Calculated properties

[r2SCAN ΔSCF on r2SCAN+rVV10 geometries] clean m-HfO₂(001), C atom (in C2H5; bonded to 2 H and C, and to Hf of the surface) of reacted AlEt3 (split into C4H10Al (on Hf and O) and C2H5 (on Hf)), 0.95 nm⁻² coverage (remark: its lab check passed, but had no case like this; the surface is metastable, as it has a lower form; other products may be lower): core-level C 1s binding energy (from the vacuum level of the adsorbate-free surface, calibrated to one measured line) = 288.47 eV
[PBEsol ΔSCF on r2SCAN+rVV10 geometries] hydroxylated α-Al₂O₃(0001) slab carrying 15.3 bridging OH groups per square nanometer of surface, C atom (in C10H14IrO4; bonded to O and 2 C; C-O 1.25 Å, C-C 1.42 to 1.52 Å; one of 2 alike) of the adsorbed product of the step O-H* + Ir(acac)3 → O-Ir(acac)2* + Hacac, 0.73 nm⁻² coverage (remark: its lab check passed, but had no case like this; the product may have lower forms): core-level C 1s binding energy (from the vacuum level of the adsorbate-free surface, calibrated to one measured line) = 290.06 eV
[HSE06 ΔSCF on r2SCAN+rVV10 geometries] α-cristobalite SiO₂(101) surface with 4.9 single silanol groups per nm², C atom (in C13H17O4Zr; bonded to H, O and 2 C; one of 2 alike) of the adsorbed product of the step O-Zr(MeCp)2(OMe)* + O3 → O-Zr(MeCp)(OMe)(MeCpO3)* (earlier: Zr(MeCp)2Me(OMe) binds at O-H and loses Me as CH4), 0.61 nm⁻² coverage (remark: its lab check passed, but had no case like this; the product may have lower forms): core-level C 1s binding energy (from the vacuum level of the adsorbate-free surface, calibrated to one measured line) = 292.31 eV